Simulation summary

ordered Hf₀.₂₅Zr₀.₇₅O₂ (Amm2, No. 38), (010)-plane biaxial strain: -1.5% by DFT (PBEsol) => longest Zr–X distance (X = first-shell neighbor) 2.093 Å, out-of-plane strain ε_⊥ for the (010) orientation 1.206 %